* SH/H-terminated Ge(100)-(2×1), one of each per dimer, with all SH groups on the same side of the dimer row, reaction S-H* + SiMe3(NMe2) → S-SiMe3* + HNMe2 (first ligand exchange), 1.28 nm² simulation cell: r2SCAN+rVV10 (remark: the saddle covers only part of the step) zero-point correction to the activation barrier (from an intermediate) 0.03 eV, ZPE correction to the transition state energy, referenced to the separated reactants 0.12 eV
* (2×1)-reconstructed Si(100) carrying one Cl on every dimer atom, etch step (*Ge)2SiCl2 → the surface without it + SiCl2(g) (SiCl2 leaving; once the site has reacted with 1 Cl2; Ge in place of two of the site's Si neighbours), in-plane supercell area: 1.18 nm2: r2SCAN+rVV10 (remark: includes the strain of a crowded layer) zero-point energy correction to the barrier height -0.06 eV, zero-point energy correction to the reaction energy, products separated -0.09 eV
* AlN(10-10) with NH2 on every surface Al and H on every surface N, one per atom, reaction N-H* + N-AlMe2* → (N)2AlMe* + CH4 (later ligand exchange; following N-H* + AlMe3 → N-AlMe2* + CH4; the grafted Al is bonded to one N and one NH2 of the surface), 0.93 nm² simulation cell: r2SCAN+rVV10 ΔZPE‡ -0.13 eV, zero-point vibrational energy (ZPVE) correction to the reaction energy for forming the separated products -0.10 eV
* beta-Si3N4 (0001) surface, 6.0 NH2/nm² + 6.0 NH/nm², reaction N-H* + Hf(NEtMe)4 → N-Hf(NEtMe)3* + HNEtMe (first ligand exchange), 1.50 nm² simulation cell: r2SCAN+rVV10 zero-point vibrational contribution to the activation energy out of the adsorbed precursor state -0.08 eV, ZPE correction to the transition state energy, referenced to the separated reactants -0.08 eV, ΔZPE_ads before reaction 0.01 eV, difference in zero-point energy between the separated products and the separated reactants (products minus reactants) 0.01 eV
* OH-terminated amorphous SiO2 (4.1 OH/nm²), reaction O-H* + (O)2BCl* → (O)3B* + HCl (later ligand exchange; following O-H* + BCl3 → O-BCl2* + HCl and then O-H* + O-BCl2* → (O)2BCl* + HCl; the grafted B is bonded to two O of the surface), 1.45 nm² simulation cell: r2SCAN+rVV10 (remark: one patch of a glass that a learned potential made) zero-point correction to the activation barrier, from the start of the path -0.12 eV
* OH-terminated amorphous InGaZnO4 (6.9 OH/nm²), reaction O-AlMeCl* + H2O → O-AlCl(OH)* + CH4 (co-reactant's ligand exchange; following O-H* + AlMe2Cl → O-AlMeCl* + CH4; the grafted Al is bonded to one O and one OH of the surface), 1.16 nm² simulation cell: r2SCAN+rVV10 (remark: one patch of a glass that a learned potential made; other bonds change too) zero-point vibrational contribution to the activation energy out of the adsorbed precursor state -0.05 eV, ZPE correction to the transition state energy, referenced to the separated reactants 0.06 eV, difference in zero-point energy between the separated products and the separated reactants (products minus reactants) 0.05 eV
* F-terminated m-HfO2(-111) (18.3 F nm⁻²), etch step *HfF4 + HCl(g) → *HfF4-Cl + H (on 1 O) (HCl splitting its H-Cl bond), 1.31 nm² cell, Hf site starting with 1.96, 1.98 and 2.22 Å bonds to O and 2.01, 2.05, 2.14 and 2.34 Å bonds to F: r2SCAN+rVV10 (remark: the surface is metastable, as it has a lower form) ZPE correction to E_a (from the adsorbed state) -0.05 eV, ZPE correction to the transition-state energy (vs. separated reactants) 0.01 eV, zero-point energy correction to the pre-reaction adsorption energy 0.06 eV, difference in zero-point vibrational energy between the product and the separated reactants 0.14 eV
* otherwise Cl-covered Si(001)-2×1, reaction C2H4(g) → C2H4* (addition to dangling bonds; one C atom bonds to each site) at the two atoms of one dimer (bare Ge and bare Ge), 2.36 nm² cell: r2SCAN+rVV10 zero-point vibrational contribution to the activation energy out of the adsorbed precursor state -0.02 eV, ZPE correction to the transition state energy, referenced to the separated reactants 0.06 eV, ΔZPE_ads before reaction 0.08 eV, zero-point vibrational contribution to the energy of reaction, with the separated reactants as the zero of energy and the product as the final state 0.11 eV
* clean (11-20) surface of AlN, reaction Zn (adatom) + Al (top layer) → Zn (top layer) + Al (adatom) (an adatom's exchange into the top layer), 1.07 nm² simulation cell: r2SCAN+rVV10 ΔZPE‡ -0.04 eV, zero-point energy correction to the reaction energy -0.03 eV
* hydroxylated wurtzite ZnO(0001), with 5.6 bridging OH per nm², reaction O-H* + WF6 → O-WF5* + HF (first ligand exchange), 1.08 nm² cell: r2SCAN+rVV10 (remark: a more strongly bound state lies off this path; other bonds change too; the polar slab has an unscreened field) zero-point vibrational contribution to the activation energy out of the adsorbed precursor state -0.08 eV, ΔZPE_ads before reaction 0.09 eV
* bare MgO(100), reaction SiMe3(NMe2) → SiMe3* + NMe2* (dissociative adsorption), 1.41 nm² cell: r2SCAN+rVV10 (remark: the saddle covers only part of the step) zero-point vibrational contribution to the activation energy out of the adsorbed precursor state -0.04 eV, ZPE correction to the transition state energy, referenced to the separated reactants -0.05 eV
* Ru(0001) whose terrace holds 6.0 Cl atoms per nm², etch step *RuCl3 + *Cl → RuCl4(g) (the Ru is an adatom, and takes Cl from the terrace), in-plane supercell area: 1.01 nm2: r2SCAN+rVV10 zero-point energy correction to the barrier height 0.00 eV
* hydroxylated rutile SnO2(110), with 4.7 terminal OH and 4.7 bridging OH per nm², reaction O-H* + O-GaMe2* → (O)2GaMe* + CH4 (later ligand exchange; following O-H* + GaMe3 → O-GaMe2* + CH4; the grafted Ga is bonded to one O and one OH of the surface), 1.29 nm² cell: r2SCAN+rVV10 (remark: other bonds change too; sensitive to the slab's thickness) ΔZPE‡ -0.11 eV, zero-point vibrational energy (ZPVE) correction to the reaction energy for forming the separated products -0.06 eV
* H-covered Si(001)-2×1, strained by −3.0% in its plane, reaction C (second layer) + Si (top layer) → C (top layer) + Si (second layer) (direct exchange between the top two layers; the two bonded atoms swap places directly, with no adatom or vacancy to help), 2.22 nm² cell: r2SCAN+rVV10 ΔZPE‡ -0.01 eV, zero-point energy correction to the reaction energy 0.08 eV
* hydroxylated α-Al2O3(0001), with 15.3 bridging OH per nm², reaction O-Hf(NEtMe)3* + H2O → O-Hf(NEtMe)2(OH)* + HNEtMe (co-reactant's ligand exchange; following O-H* + Hf(NEtMe)4 → O-Hf(NEtMe)3* + HNEtMe; the grafted Hf is bonded to one O and two OH of the surface), 1.37 nm² cell: r2SCAN+rVV10 zero-point vibrational contribution to the activation energy out of the adsorbed precursor state -0.13 eV, ZPE correction to the transition state energy, referenced to the separated reactants -0.04 eV, ΔZPE_ads before reaction 0.09 eV, difference in zero-point energy between the separated products and the separated reactants (products minus reactants) 0.12 eV
* pristine InP(110), reaction SiH4(g) → SiH3* + H* (dissociative adsorption; SiH3 goes to the P atom and H to the In atom) at two bonded surface atoms (bare In and bare P), computational cell spanning 1.47 nm^2: r2SCAN+rVV10 ZPVE correction to ΔE‡ referenced to the adsorbed reactants -0.04 eV, ZPE correction to the TS energy (relative to separated reactants) 0.00 eV, ZPE correction to E_ads (before reaction) 0.03 eV, zero-point correction to the reaction energy (from the separated reactants to the product) 0.00 eV
* GaAs (110) surface, otherwise clean, reaction AsH3(g) + CH3* → AsH2* + CH4(g) (exchange with a surface group; the molecule's H atom bonds to the surface group's C atom, and the rest of the molecule stays on the surface) at a surface Ga atom, H* on an As next to the site, 1.35 nm² cell: r2SCAN+rVV10 zero-point vibrational contribution to the activation energy out of the adsorbed precursor state -0.08 eV, ZPE correction to the transition state energy, referenced to the separated reactants -0.02 eV, ΔZPE_ads before reaction 0.06 eV, difference in zero-point energy between the separated products and the separated reactants (products minus reactants) 0.07 eV
* unpassivated, adsorbate-free Ge(001) surface, 2×1, reaction AsH3(g) → AsH2* + H* (dissociative adsorption; AsH2 goes to the Ge atom and H to the Sn atom) at the two atoms of one dimer (bare Ge and bare Sn), 2.56 nm² simulation cell: r2SCAN+rVV10 zero-point vibrational contribution to the activation energy out of the adsorbed precursor state -0.10 eV, ZPE correction to the transition state energy, referenced to the separated reactants -0.04 eV, ΔZPE_ads before reaction 0.06 eV, zero-point vibrational contribution to the energy of reaction, with the separated reactants as the zero of energy and the product as the final state 0.02 eV
* otherwise clean (2×4)-reconstructed (001) surface of GaP with mixed dimers, reaction H2(g) + CH3* → H* + CH4(g) (exchange with a surface group; the molecule's H atom bonds to the surface group's C atom, and the rest of the molecule stays on the surface) at a surface Ga atom, H* on an P next to the site, 2.36 nm² cell: r2SCAN+rVV10 zero-point vibrational contribution to the activation energy out of the adsorbed precursor state 0.03 eV, ZPE correction to the transition state energy, referenced to the separated reactants 0.08 eV, ΔZPE_ads before reaction 0.05 eV, difference in zero-point energy between the separated products and the separated reactants (products minus reactants) 0.15 eV
* β-ZrF4(100), ligand transfer F* + SiCl4 → Cl* + SiFCl3, which hands Cl to a top Zr atom (originally bonded to 6 F), 1.54 nm² cell: r2SCAN+rVV10 ZPE correction to E_a (from the adsorbed state) 0.00 eV, ZPE correction to the transition-state energy (vs. separated reactants) 0.03 eV, zero-point energy correction to the pre-reaction adsorption energy 0.03 eV